Simulation summary

Crystal & Space group & System & Theory & Remark & Result \\
\hline
tin selenide (SnSe) & - & 2D sheet, +2% biaxial strain in its plane & r²SCAN & doubtful: it relaxed to a cell whose proportions differ from the given one's by over 8% & hole effective mass (harmonic mean over directions) 0.303 m₀; E(ε) − E(0) 4.895 meV per atom; average in-plane stress (tensile positive) 0.783 N/m \\
titanium orthosilicate (TiSiO4) & Fmmm, #69 & - & PBE+U & - & hole effective mass (harmonic mean over directions) 1.528 m₀ \\
H2ZnSO5 & P-1, #2 & -3.6% biaxial strain in the (100) plane & mBJ & doubtful: the differences between the cells may be largely numerical noise or rounding & hole effective mass (harmonic mean over directions) 2.381 m₀ \\
Mg3SeTe2 & C222 & - & PBE & - & hole effective mass (harmonic mean over directions) 0.522 m₀ \\
Mg2ZnPAs & P3m1, #156 & - & mBJ & - & hole effective mass (harmonic mean over directions) 0.278 m₀ \\
Ge2Sc2Te5 & P-3m1, #164 & - & LDA & - & hole effective mass (harmonic mean over directions) 0.515 m₀ \\
ordered PtSe0.25S1.75 & - & 2D sheet, +2% biaxial strain in its plane & GFN1-xTB (tight binding) & - & hole effective mass (harmonic mean over directions) 1.642 m₀; E(ε) − E(0) 7.128 meV per atom; average in-plane stress (tensile positive) 1.469 N/m \\
ordered Ge0.5Si0.5O2 & C222_1, #20 & +2% uniaxial strain along [001] & PBEsol & - & hole effective mass (harmonic mean over directions) 2.610 m₀; E(ε) − E(0) 0.420 meV per atom; longitudinal stress in uniaxial tension (+) or compression (−) 0.854 GPa \\
Janus SnSSe & P3m1 & -1.5% biaxial strain in the (0001) plane & LDA (VWN) & doubtful & hole effective mass (harmonic mean over directions) 0.433 m₀ \\
SnHfO4 & P-42_1m, #113 & - & PBEsol & - & hole effective mass (harmonic mean over directions) 1.694 m₀; G_VRH 95.04 GPa; VRH Young's modulus 247.5 GPa; elastic modulus C11 256.8 GPa; elastic modulus C12 180.1 GPa \\
BaSr2MgGe2O8 & P-3m1, #164 & -4.5% biaxial strain in the (0001) plane, other dimensions held & GLLB-SC & doubtful & hole effective mass (harmonic mean over directions) 1.740 m₀ \\
LiLaSb2O7 & I-4m2, #119 & -4.5% biaxial strain in the (001) plane, other dimensions held & LDA & doubtful & hole effective mass (harmonic mean over directions) 4.453 m₀ \\